DFT (PBEsol) run on At6 Cs4 K1 Na1 (space group C2/m, #12) finished: bulk modulus B = 10 GPa